Simulation summary

Formula & Symmetry & System & Theory & Remark & Surface energy [J/m²] \\
\hline
IrRu2NiGe2 & P-4m2 & (001) surface, 6.2 Å film & MACE-MPA-0 (machine-learned potential) & - & 1.46 \\
cadmium mercury zinc telluride (CdHgZnTe$_{3}$) & Imm2 & (0 1 0) surface plane, 6.7 Å film & r²SCAN & - & 0.26 \\
ordered Ga$_{0.5}$Al$_{0.5}$P & P3m1 & (11-20) surface plane, 3.8 Å film & LDA & - & 0.82 \\
tetragonal tungstia & P4/ncc & (1 0 0) surface plane, 5.2 Å film & vdW-DF-cx & doubtful: it includes the strain energy of another functional's geometry & 1.04 \\
anti-CdI2-type dititanium monoxide & - & (10-10) surface plane, 15.5 Å film & GGA-PBE & - & 2.61 \\
α-Sr$_{2}$VO$_{4}$ & I4/mmm & (0 0 1) surface plane, 18.8 Å film & r²SCAN & - & 0.73 \\
rutile tin(IV) oxide & P4$_{2}$/mnm & (0 0 1) surface plane, 8.1 Å film & rigid-ion Morse (force field) & - & 2.57 \\
ordered GeS$_{0.5}$Te$_{0.5}$ & Cm & (0 1 0) surface plane, 4.0 Å film & CHGNet 0.3.0 (machine-learned potential) & - & 0.11 \\
ordered W$_{0.25}$Mo$_{0.75}$N & P-6m2 & (11-20) surface plane, 4.3 Å film & PET-OMat-S (machine-learned potential) & - & 2.23 \\
titanium platinum silicide (TiPtSi$_{2}$) & Pmn2$_{1}$ & (1 0 0) surface plane, 8.1 Å film & GGA-PBE & - & 1.05 \\
γ-Nb4N3 & I4/mmm & (100) surface, 6.5 Å film & GGA-PBEsol & - & 1.94 \\
NbPt$_{2}$Al$_{3}$ intermetallic & Pmc2$_{1}$ & (1 1 0) surface plane, 3.7 Å film & GGA-PBEsol & doubtful: it includes the strain energy of another functional's geometry & 1.87 \\